Tb3CuGa3 [C2/m] by r2SCAN meta-GGA -> volume 21.8 Å³ per atom